DFT results

Tl2Ge2O5 in C2 by HSEsol → theoretical band gap E_g 3.58 eV
Cd3Se2S in Cc by HSE06 hybrid DFT → theoretical band gap E_g 1.69 eV
SiP2O7 in P63/m by HSE06 hybrid DFT → theoretical band gap E_g 8.22 eV
Os4ZnAl6Si in C2 by DD-r²SCANH with spin-orbit coupling → theoretical band gap E_g 0.75 eV
CaTi3O7 in P21/m by r2SCAN meta-GGA → theoretical band gap E_g 3.16 eV
In2Ga4Al2SbAs7 in Pm by HSE06 hybrid DFT → theoretical band gap E_g 1.19 eV
MgZnPN3 in Cc by HSE06 hybrid DFT → theoretical band gap E_g 4.62 eV
perovskite SrSnO3 in Pnma by HSE06 hybrid DFT → theoretical band gap E_g 3.60 eV; vs measured: optical gap 4.06 eV (perovskite)
NbO2(NO3) in C2/c by HSE06 hybrid DFT → theoretical band gap E_g 2.83 eV
GaPaO4 in I41/a by HSE06 hybrid DFT → theoretical band gap E_g 4.71 eV
Tm3Bi13O24 in P1 by HSE06 hybrid DFT (remark: 4f levels left out) → theoretical band gap E_g 3.39 eV
CdZn2BeS4 in Pmn21 by r2SCAN meta-GGA → theoretical band gap E_g 2.94 eV
Ge2SiN4 in P21/m by DD-r²SCANH with spin-orbit coupling → theoretical band gap E_g 5.32 eV
CsCl-type MgO by r²SCAN0 → theoretical band gap E_g 5.81 eV; vs measured: MgO (Fm-3m): band gap 7.7 eV (approximate)
Sr3TiN3H in Cmcm by HSE06 hybrid DFT → theoretical band gap E_g 1.64 eV
B3 AlSb by HSE06 hybrid DFT → theoretical band gap E_g 1.76 eV; vs measured: band gap 1.58 eV (indirect)